First-principles data

We ran GGA-PBEsol on Y3LaO6 (space group Cm) and found that its static εr is 22.2.
We ran r²SCAN on AlInBeSe2S2 (space group C2) and found that its static εr is 8.7.